Simulation summary

When Se (amorphous, glassy) at ambient pressure is measured, the refractive index is 2.94 (at 400 nm).
Task: estimate the TM result for Se in No. 2 (P = 1 GPa).
Answer: strong-absorption onset (α = 10 μm⁻¹) 1.482 eV, reflectance (589 nm) 38.40 %, refractive index n (λ = 589 nm) 3.638, imaginary part of the refractive index at 589 nm 1.453, refractive index n (λ = 193 nm) 1.787 and imaginary part of the refractive index at 193 nm 1.279

Q: What does OFR2 give for SnCd2GeP3As in No. 6 (remark: doubtful: it includes the strain energy of another functional's geometry)?
A: The relative energy vs. P1 ordering is 77.80 meV per atom.

Q: What does PET-OMat-S (machine-learned potential) give for Al6CuNi2Pt3 in No. 65 (remark: without LO-TO splitting)?
A: The highest optical phonon frequency at Γ is 382 1/cm.

Q: What does PET-OMat-S (machine-learned potential) give for AlRe8Ti3 in No. 156 ((0001) biaxial strain, ε = +3%)?
A: The E(ε) − E(0) is 29.68 meV per atom and the direction-averaged in-plane stress σip (positive for tension) is 9.343 GPa.